crystal; system; method; remark; result
hydroxylated Al2O3(0001) of the α phase, with 5.1 terminal and 5.1 bridging OH groups per nm²; reaction O-H* + InMe3 → O-InMe2* + CH4 (first ligand exchange), calculated in a cell of 1.37 square nanometers; r²SCAN+rVV10; not checked against measurements; "E(pre-reaction complex) − E(surface) − E(gas-phase reactant) -0.93 eV; net energy change from isolated reactants to isolated products -2.50 eV; E(adsorbed products before desorption) − E(separated reactants) -2.06 eV"
α-cristobalite SiO2(101) slab with 4.9 single Si–OH groups per square nanometer of surface; "reaction La-O-H* + InMe3 → La-O-InMe2* + CH4 (next cycle's ligand exchange; following O-H* + LaCp3 → O-La(C5H5)2* + CpH and then O-La(C5H5)2* + H2O → O-La(C5H5)(OH)* + CpH and then O-La(C5H5)(OH)* + H2O → O-La(OH)2* + CpH; the grafted La is bonded to two O and two OH of the surface), calculated in a cell of 1.63 square nanometers"; RPBE//r²SCAN+rVV10; "not checked against measurements; the reference surface relaxed to a lower form; the starting fragment isn't quite the equation's"; "E(pre-reaction complex) − E(surface) − E(gas-phase reactant) -0.08 eV; net energy change from isolated reactants to isolated products -1.23 eV; E(adsorbed products before desorption) − E(separated reactants) -1.17 eV; energy cost of releasing the product molecule from the surface into the gas phase -0.06 eV"
Ge(110), with one H on each top Ge atom; etch step (*Ge)(*GeH)2Ge(CH3) + HF(g) → (*Ge)(*GeH)GeF(CH3) + *GeH2 (HF breaking the Ge-Ge chain bond), 1.36 nm² cell; rev-vdW-DF2//r²SCAN+rVV10; not checked against measurements; "E_ads = E(surface + reactant) − E(surface) − E(reactant) -0.19 eV; energy change on forming the product from the separated reactants 0.78 eV"
H-terminated Si(110) (one H per surface Si atom); "reaction Si-H* + Si2Cl6 → Si-Si(SiCl3)Cl2* + HCl (ligand exchange on a hydrogen-ended surface; SiCl3 = trichlorosilyl), calculated in a cell of 1.25 square nanometers"; r²SCAN+rVV10; not checked against measurements; "E(pre-reaction complex) − E(surface) − E(gas-phase reactant) -0.40 eV; net energy change from isolated reactants to isolated products 0.75 eV; reaction energy ΔE at the best site sampled, with reactants and products at infinite separation 0.68 eV; E(adsorbed products before desorption) − E(separated reactants) 0.55 eV; energy cost of releasing the product molecule from the surface into the gas phase 0.20 eV"
clean InAs(111)B-2×2; reaction H2(g) → H* + H* (dissociative adsorption) at two atoms of one trimer (bare As and bare As), 1.92 nm² cell; rev-vdW-DF2//r²SCAN+rVV10; not checked against measurements; "adsorption energy before reaction, E(adsorbed) − E(separated) -0.03 eV; E(product) − E(separated reactants) 0.26 eV"
Si0.5Ge0.5(100) with Si–OH and Ge–H on each Si–Ge dimer, placed on alternate sides of the dimer row; reaction O-H* + TiCl4 → O-TiCl3* + HCl (first ligand exchange), cell cross-section 1.22 nm² parallel to the surface; HSE06-D3(BJ)//r²SCAN+rVV10 with a ωB97M-V cluster correction; "not checked against measurements; one random arrangement of the alloy"; "adsorption energy before reaction, E(adsorbed) − E(separated) -1.02 eV; E(separated products) − E(separated reactants) -0.67 eV; energy of reaction from isolated reactants to adsorbed products, before any product desorbs -0.89 eV; E_des (product) 0.22 eV"
(0001) face of beta-Si3N4 carrying 6.0 NH2 and 6.0 NH groups per square nanometer; etch step (*N)2(*NH)Si(OH) + HCl(g) → (*N)2SiCl(OH)···*NH2 (HCl adding across the Si-N back bond (to *NH)), computational cell spanning 1.50 nm² in the surface plane; HSE06-D3(BJ)//r²SCAN+rVV10 with a ωB97M-V cluster correction; "not checked against measurements; a proton is already shared or passed in the adsorbed state"; E_ads = E(surface + reactant) − E(surface) − E(reactant) -0.89 eV
hydroxylated monoclinic HfO2(-111), with 2.3 terminal OH and 2.3 bridging OH per nm²; reaction OH* + H2O2 → OOH* + H2O (surface group's replacement), 1.31 nm² cell; rev-vdW-DF2//r²SCAN+rVV10; "not checked against measurements; includes a rearrangement of the surface; the reference surface relaxed to a lower form; the surface rearranged as it relaxed"; E(pre-reaction complex) − E(surface) − E(gas-phase reactant) -1.43 eV
adsorbate-free bixbyite In2O3(111); "etch step *InCl2 + HCl(g) → *InCl2-Cl + H (on 1 O) (HCl splitting its H-Cl bond; once the site has reacted with 2 HCl), computational cell spanning 1.78 nm² in the surface plane"; rev-vdW-DF2//r²SCAN+rVV10; "not checked against measurements; the reference surface relaxed to a lower form"; E_ads = E(surface + reactant) − E(surface) − E(reactant) -0.53 eV
unpassivated clean AlN(10-10) surface; "reaction In(CH3)3(g) → In(CH3)2* + CH3* (dissociative adsorption; In(CH3)2 goes to the N atom and CH3 to the Al atom) at two top atoms that face each other across a trough (bare Al and bare N), cell cross-section 1.23 nm² parallel to the surface"; rev-vdW-DF2//r²SCAN+rVV10; not checked against measurements; "adsorption energy before reaction, E(adsorbed) − E(separated) -1.98 eV; E(product) − E(separated reactants) -2.20 eV"